Within vdW-DF3-opt1, mercury sulfide (space group #194) is found to have a D(E) averaged from about 0.2 eV below to about 0.2 eV above E_F of 0.275 states/eV per atom, an average v_F of 4.183 10⁵ m/s and an energy relative to the P3221 phase of 206.2 meV per atom.
Within r²SCAN, CaCu3PdZn2 (space group #42) (+0.8% biaxial strain in the (001) plane) is found to have a longest Pd–neighbour distance in the first coordination sphere of 3.051 Å and a perpendicular strain ε_⊥ along the (001) normal of -0.778 %.
C2CaMgN4 (space group #166) was studied in r²SCAN, where its elastic constant C13 equals 62.15 GPa, its elastic constant C33 equals 305.8 GPa, its elastic constant C44 equals 5.74 GPa and its ν_VRH equals 0.386.
Within r²SCAN, Ag2AsF5O (space group #44) is found to have a mean atomic volume of 16.9 Å^3/atom.